First-principles data

| crystal | symmetry | system | functional | computed band-gap energy [eV] |
|---|---|---|---|---|
| (0 0 1) TiSiO4 surface | No. 14 | d_slab = 9.5 Å | r2SCAN | 2.4 |
| NbW3S8 | No. 6 | two-dimensional structure, layer count 2 | HSE06+D3(BJ) | 0.0 |